Computed values

When the etch step (*O)3Si(OH) + HF(g) → (*O)2SiF(OH) + *OH (HF breaking the Si-O back bond) on a-SiO2 (1.4 free OH nm⁻²) (at the Si that starts bonded to O at 1.62, O at 1.64, O at 1.64 and O at 1.66 Å, whose 1.64 Å bond breaks, 1.45 nm² cell) is calculated with HSE06-D3(BJ)//r²SCAN+rVV10 with a ωB97M-V cluster correction (remark: r2SCAN+rVV10 missed its lab check on barriers; a lower adsorbed state, with the proton already passed, may exist; one patch of a glass that a learned potential made; one site of one small amorphous model; the surface is metastable, as it has a lower form), the E(TS) − E(adsorbed reactants) is 1.18 eV. When the reaction FC6H4NH2 → C6H5FN* + H* (by N-H scission) on a-Al2O3 (7.2 OH/nm²) (1.11 nm² cell) is calculated with HSE06-D3(BJ)//r²SCAN+rVV10 (remark: r2SCAN+rVV10 missed its lab check on barriers; one patch of a glass that a learned potential made; the slab has a lower form), the ETS − EIS, with the adsorbed state as initial state (IS) is 1.28 eV and the saddle-point energy relative to the isolated reactants is -0.21 eV. When the reaction O-H* + SiH4 → O-SiH3* + H2 on a-HfO2 (6.7 OH/nm²) (1.19 nm² cell) is calculated with r²SCAN+rVV10 (remark: this method missed its lab check on barriers; one patch of a glass that a learned potential made), the ETS − EIS, with the adsorbed state as initial state (IS) is 0.85 eV and the saddle-point energy relative to the isolated reactants is 0.45 eV. We ran RPBE//r²SCAN+rVV10 on the etch step *WO + *Cl → WOCl(g) (the W is an adatom, and takes Cl from the terrace) on W(110) at a terrace loading of 3.5 Cl/nm² (1.13 nm² cell) (remark: not checked against measurements) and found that its barrier height is 0.38 eV and its ETS − E_products(ads) is 1.26 eV. When the reaction Si-H* + BCl3 → Si-Cl* + BHCl2 on H-terminated Si(100)-(2×1), one H per surface dimer atom (1.18 nm² cell) is calculated with r²SCAN+rVV10 (remark: this method missed its lab check on barriers), the ETS − EIS, with the adsorbed state as initial state (IS) is 0.61 eV and the saddle-point energy relative to the isolated reactants is 0.35 eV. We ran r²SCAN+rVV10 on the reaction PH* → P* + H* (decomposition of an adsorbed fragment; the group's H moves to a surface Si atom that is two bonds from its site) bridging the two atoms of one dimer (Si and Si) on otherwise clean Si0.5Ge0.5(001)-2×1, strained to the lattice of Si (−2.0%) (2.36 nm² cell) (remark: this method missed its lab check on barriers; one random arrangement of the alloy; the path was followed in a higher electronic state) and found that its forward activation energy is 0.99 eV and its ΔE‡_rev is 1.08 eV. When the reaction N-HfCl3* + NH3 → N-HfCl2(NH2)* + HCl (co-reactant's ligand exchange; following N-H* + HfCl4 → N-HfCl3* + HCl; the grafted Hf is bonded to one N and three NH2 of the surface) on β-Si3N4(0001) with 6.0 NH2 and 6.0 NH per nm² (1.50 nm² cell) is calculated with r²SCAN+rVV10 (remark: this method missed its lab check on barriers), the surface reaction barrier from the adsorbed reactant, E_act is 1.36 eV, the energy of the transition state above the separated reactants is 0.84 eV, the barrier for the back reaction out of an intermediate is 1.08 eV and the overall energy barrier including desorption (largest rise from any state to a later one) is 1.73 eV. We ran r²SCAN+rVV10 on the reaction O-H* + MoOF4 → O-MoOF3* + HF on Cu2O(100) with 5.6 bridging OH per nm² (a model of copper's native oxide) (1.43 nm² cell) (remark: this method missed its lab check on barriers; a lower path may exist; an electron probably moves on adsorption) and found that its ETS − EIS, with the adsorbed state as initial state (IS) is 0.65 eV. When the reaction [C2H6N]* + Mo(PhEt)2 → [C2H6N]Mo(PhEt)* + PhEt (Mo(PhEt)2 = bis(ethylbenzene)molybdenum) at a full inhibitor layer of bis(dimethylamino)dimethylsilane (bound by SiMe2(NMe2)2 → SiC4H12N* + C2H6N*; 1.1 per nm²), less one molecule per cell, on pristine (100) surface of TiN (1.78 nm² cell) is calculated with rev-vdW-DF2//r²SCAN+rVV10 (remark: not checked against measurements; from a constrained structure, not a true saddle; its electronic state is in doubt; the true top may be higher), the ETS − EIS, with the adsorbed state as initial state (IS) is 2.12 eV. When the reaction C6H6N* + H2 → aniline + H* at a full inhibitor layer of aniline (bound by aniline → C6H6N* + ½ H2; 1.9 per nm²) on bare Ru(0001) surface (1.57 nm² cell) is calculated with optB88-vdW//r²SCAN+rVV10 (remark: r2SCAN+rVV10 missed its lab check on layers' densities and losses), the ETS − EIS, with the adsorbed state as initial state (IS) is 0.35 eV, the saddle-point energy relative to the isolated reactants is 0.04 eV, the ΔE, separated reactants → adsorbed products is -0.77 eV, the overall reaction energy, separated reactants to separated products is 1.45 eV and the ΔE_des (gaseous product) is 2.22 eV. When the reaction P=O + NH3 → P(NH2)-OH of one molecule with one P=O bond in B/P co-doped amorphous silica (3 B and 2 P per 14 Si, Si28B6P4O75 supercell) (mean over 3 typical bonds) is calculated with r²SCAN on r²SCAN+rVV10 geometries (remark: barely checked against measurements; the glass is a bond-switching model; probably about 0.2 eV too low, to judge by coupled cluster on molecules; at some sites it includes the molecule's move from another atom, where it may react more easily), the reaction barrier measured from the molecule's most stable state beside the bond is 1.45 eV. We ran r²SCAN+rVV10 on the etch step F2(g) → F (on the site's neighbour Ge and a further Ge) + F (on the site's own Ge), with the surface's Ge-Ge parted (the first reaction of F2 near the Ge-Ge back bond of (*Ge)3GeF) on Ge(111):H (1 H per top Ge) (1.25 nm² cell) (remark: this method missed its lab check on barriers; another bond may react more easily; no saddle was found) and found that its forward barrier from the starting geometry of the path is 0.00 eV.